Calculated properties

rev-vdW-DF2 run on AlCl2F(ads) → AlClF(ads) + Cl(ads) on Al-terminated NiAl(100) finished: Al-Cl distance in the transition state (breaking bond) = 3.33 Å, magnitude of the transition state's imaginary frequency (rigid slab) = 74 cm-1, net Bader charge on the adsorbate in the transition state = -1.60 e, zero-point correction to the forward barrier = -0.02 eV
rev-vdW-DF2 run on AlHCl* → AlH* + Cl* on Al/Ru-terminated RuAl(110) finished: Al-Cl distance in the transition state (breaking bond) = 2.48 Å, magnitude of the transition state's imaginary frequency (rigid slab) = 92 cm-1, net Bader charge on the adsorbate in the transition state = 0.27 e, zero-point correction to the forward barrier = -0.02 eV
rev-vdW-DF2 run on elementary step AlCl3* → AlCl2* + Cl* on RhAl(110) (Al/Rh termination, CH2CHCH2 precoverage 3.0 nm⁻²), periodic surface cell of 1.01 square nanometres finished: Al-Cl distance in the transition state (breaking bond) = 2.85 Å, magnitude of the transition state's imaginary frequency (rigid slab) = 31 cm-1, net Bader charge on the adsorbate in the transition state = -0.27 e, zero-point correction to the forward barrier = -0.02 eV